Formula & Case & Method & Remark & Result \\
\hline
CH$_{3}$C(CH$_{3}$)N* → CH$_{3}$C(CH$_{2}$)N* + H* on W(110) & - & RPBE//rev-vdW-DF2 & - & activation barrier from the adsorbed reactant 0.64 eV \\
Ti(HI)(NH)(ads) → Ti(NH)(ads) + HI(ads) on mixed-terminated (N/Ti) TiN(100) & - & r2SCAN+rVV10//rev-vdW-DF2 & the same calculation in rev-vdW-DF2 missed its lab check; the top lies below the separated reactants or products & activation barrier from the adsorbed reactant 0.48 eV \\
dissociation step *CCCC → *CCC + *C on the (211) facet of Rh & - & RPBE//rev-vdW-DF2 & - & activation barrier from the adsorbed reactant 1.14 eV \\
COOH* → CO$_{2}$* + H* on Cu(111) & - & RPBE//rev-vdW-DF2 & - & activation barrier from the adsorbed reactant 1.30 eV \\
the reaction Ru(C2H5)Cp(CO)2* → RuCp(CO)2* + C2H5* on Ru(0001) precovered with 1.9 (Cp) per nm² & 1.59 nm² cell & r2SCAN+rVV10//rev-vdW-DF2 & the same calculation in rev-vdW-DF2 missed its lab check on clean surfaces' barriers & activation barrier from the adsorbed reactant 0.67 eV; energy of the transition state relative to the gas-phase reactant -2.64 eV; energy of the transition state less that on the clean surface, both relative to the gas 0.27 eV \\
the reaction CH3* → CH2* + H* on Si-terminated tetragonal MoSi2(112) & - & rev-vdW-DF2 & this method missed its lab check; the surface itself rearranges & activation barrier from the adsorbed reactant 1.49 eV \\
H$_{2}$* → 2 H* on C-precovered Mo(321) (7.2 C/nm²) & supercell area of 1.11 nm² & optB88-vdW//rev-vdW-DF2 & the same calculation in rev-vdW-DF2 missed its lab check on clean surfaces' barriers; the surface itself rearranges & activation barrier from the adsorbed reactant 0.10 eV; reverse activation barrier from the separately adsorbed products 0.80 eV; energy of the transition state relative to the gas-phase reactant -0.36 eV \\
CH$_{3}$* → CH$_{2}$* + H* on Si-terminated HfSi(210) (b < c < a) & - & rev-vdW-DF2 & this method missed its lab check & activation barrier from the adsorbed reactant 0.82 eV \\
elementary step cyclo[C(CH$_{2}$CH$_{3}$)(SiI)CHCHCHCH]_ads → cyclo[C(CH$_{2}$CH$_{3}$)(Si)CHCHCHCH]_ads + I_ads at the Si-terminated CoSi$_{2}$(111) surface & - & RPBE//rev-vdW-DF2 & the saddle has no imaginary mode on a rigid slab; an earlier saddle may be higher & activation barrier from the adsorbed reactant 0.16 eV \\
reaction Al(acac)(CH3)2* → Al(acac)(CH3)* + CH3* on Al/Rh-terminated RhAl(110) & acac: acetylacetonate & rev-vdW-DF2 & this method missed its lab check; the saddle has no imaginary mode on a rigid slab; an earlier saddle may be higher & activation barrier from the adsorbed reactant 0.15 eV; energy of the transition state relative to the gas-phase reactant -1.38 eV \\
*CH$_{3}$CCHCCH$_{3}$ → *CH$_{3}$CCHCCH$_{2}$ + *H on the Al/Sc-terminated Al$_{3}$Sc(111) facet & - & optB88-vdW//rev-vdW-DF2 & the same calculation in rev-vdW-DF2 missed its lab check & activation barrier from the adsorbed reactant 0.95 eV \\
reaction MoH(Cp)* → Mo(Cp)* + H* on Si-terminated Mo3Si(110) & - & optB88-vdW//rev-vdW-DF2 & the same calculation in rev-vdW-DF2 missed its lab check & activation barrier from the adsorbed reactant 0.36 eV \\
W(CO)$_{6}$(ads) → W(CO)$_{5}$(ads) + CO(ads) on Si-terminated t-WSi$_{2}$(112) & - & r2SCAN+rVV10//rev-vdW-DF2 & the same calculation in rev-vdW-DF2 missed its lab check; the barrier may be far too high, as the path may not begin at the reactant's lowest pose & activation barrier from the adsorbed reactant 0.18 eV; energy of the transition state relative to the gas-phase reactant -0.75 eV \\
reaction EtCpH* → (EtCp)* + H* on Ni/Si-terminated NiSi(010) (axes b < a < c) & EtCpH: 1-ethylcyclopentadiene & RPBE//rev-vdW-DF2 & - & activation barrier from the adsorbed reactant 0.93 eV; energy of the transition state relative to the gas-phase reactant 0.05 eV \\
the reaction AlH2(iPr-amd)* → AlH2* + iPr-amd* on Al-terminated θ-CuAl2(001) & iPr-amd: N,N'-diisopropylacetamidinate & rev-vdW-DF2 & this method missed its lab check; the barrier may be too low, as DFT didn't follow the whole path; DFT didn't follow the whole path & activation barrier from the adsorbed reactant 0.82 eV; energy of the transition state relative to the gas-phase reactant -1.03 eV \\
PO* → O* + P* on Ni-terminated δ-Ni$_{2}$Si(100) (b < a < c setting) & - & optB88-vdW//rev-vdW-DF2 & the same calculation in rev-vdW-DF2 missed its lab check & activation barrier from the adsorbed reactant 0.09 eV \\